Simulation summary

wurtzite AlN, complex of Y substituting for Al and a vacant N site (YAl–VN), charge 0, spin 1/2, about Cs symmetry, nucleus: Al with 4 N at 1.88 to 1.93 Å, 4.78 Å from the atom with the most spin by r2SCAN on HSE06 geometries (remark: the isotropic part lacks core polarization) => ²⁷Al isotropic hyperfine coupling constant 10.5 MHz, axial part b of the aluminum-27 hyperfine interaction (A∥ = A_iso + 2b) 1.11 MHz
vapor-phase conversion of CoCl2 into Co(SiH3)2Cl2 via Si2H6 oxidative addition by PW6B95-D3(BJ) on a saddle from the learned potential OrbMol-v2 (remark: not checked against measurements; DFT didn't confirm this saddle) => transition-state electronic energy relative to the separated reactants (doublet path, step 2 of 2) 49.6 kJ/mol
reaction Al(C2H5)(EtCp)* → Al(C2H5)* + (EtCp)* on Al/Ru-terminated RuAl(110) by harmonic transition-state theory on RPBE//rev-vdW-DF2 => log10 of the backward rate constant in site⁻¹ s⁻¹ at 300 °C and unit coverages 6.1
hydroxylated α-cristobalite SiO2(101) (single silanols, 4.9 OH/nm²), band of the Zr-O stretch of OH bonded to Zr (the higher in wavenumber of 2 such; one mode per cell) at the reacting site before the step Zr-O-H* + Hf(NMe2)4 → Zr-O-Hf(NMe2)3* + HNMe2 (earlier: ZrCl4 binds at O-H and loses Cl as HCl, then H2O replaces the grafted group's Cl with OH, releasing HCl (three times)), 1.6 nm² supercell by r2SCAN+rVV10 (remark: less sure, as it couples to atoms that were held) => proportion of the band due to the named motion 72 %
wurtzite GaN (#186), complex of Ca substituting for Ga and Si substituting for Ga (CaGa–SiGa), most stable geometry for each charge state by HSEsol (remark: not checked against measurements) => charge-state transition level (1+/0) referenced to the VBM 0.17 eV, pressure coefficient of ε(+1/0) − EV -3 meV/GPa, pressure coefficient of the energy separation from the (+1/0) level up to the CBM 39 meV/GPa
cubic Y2O3 (Ia-3), N on O's site next to interstitial H, charge +1, spin 1/2, about C1 symmetry, nucleus: N with 1 H at 1.04 Å and 4 Y at 2.40 to 2.60 Å, part of the defect and with the most spin by DD-PBE0 on HSE06 geometries (remark: this charge is never the stable one) => isotropic ¹⁴N hfcc 20.4 MHz, ¹⁴N anisotropic hyperfine constant b (A∥ = a + 2b) 37.0 MHz, net spin within the atom's Voronoi cell 0.744 electrons
non-crystalline Ga-Zn oxide of metal composition Ga:Zn = 1:1, O atom (of a hydroxyl; neighbours Ga at 1.93 Å (which has 5 O), Zn at 1.98 Å (4 O), Zn at 2.31 Å (5 O); H at 0.972 Å; 0.97 Å from the defect) at interstitial H (charge -1; as a hydroxyl; nearest metals Zn at 2.4 Å, Ga at 2.4 Å, Zn at 2.4 Å, Zn at 2.6 Å and Ga at 3.2 Å) by r2SCAN ΔSCF (remark: a learned potential made the glass; metals trap two of the electrons; includes a lasting rearrangement of the glass; without the cell's charged background, about 0.2 eV higher per unit of positive charge) => O 1s binding energy relative to the average for oxygen in the defect-free film 1.65 eV
a Si dangling bond (backed by two C and one N) with Sb in place of the Si near the interface of nitrided SiO2 on 4H-SiC(11-20), 0.7 Å into the 4H-SiC from interface 2 by HISS (remark: one site in one model; shallow levels aren't counted) => q (stable for all EF in the 4H-SiC gap) 0.00 e
hydroxylated α-Al2O3(0001), with 15.3 bridging OH per nm², C atom (in C8H17Cu2N2; bonded to 2 N and C) of the adsorbed product of the step O-H* + [Cu(iPr-amd)]2 → O-Cu2(iPr-amd)* + HiPr-amd (iPr-amd = N,N'-diisopropylacetamidinato), coverage 0.73 per nm² by r2SCAN ΔSCF on r2SCAN+rVV10 geometries (remark: not checked against measurements; the product may have lower forms) => initial-state part of the C 1s shift (relative to C bonded to 2 N and C in gaseous [Cu(iPr-amd)]2) -0.02 eV
RuSi (#221), Ag substituting for Ru (AgRu) by RPBE on r2SCAN geometries (remark: not checked against measurements; may not be converged with the cell's size) => solution energy of Ag relative to bulk Ag and bulk Ru 3.73 eV
TaBr adsorbed on the Si-terminated TaSi2(10-12) surface precovered with 15.7 Si atoms/nm², 1.53 nm² surface supercell by rev-vdW-DF2 (remark: this method missed its lab check on clean surfaces; the layer has a lower arrangement that the search missed; the layer is metastable) => formation energy E_f with respect to solid tantalum and gaseous HBr and H2 -2.43 eV
4H-SiC (#186), Y substituting for Si (YSi), Si(k) site, total magnetization 1 μ_B (q = 0) and 0 μ_B (q = -1) by HSE06 + one-dimensional multiphonon theory (remark: from an extrapolated curve; other routes probably dominate; such values missed their lab check badly, and real capture can be far faster) => direct multiphonon hole capture cross-section at room temperature, charge state -1 9.1e-15 cm², direct multiphonon hole capture cross-section at 150 K, charge state -1 1.3e-14 cm², direct multiphonon hole capture cross-section at 450 K, charge state -1 8.6e-15 cm², direct multiphonon rate coefficient for hole capture at room temperature into the defect with initial charge q = -1 8.3e-08 cm³/s, apparent activation energy Eσ for hole capture at charge -1, from the cross-section near 300 K -0.01 eV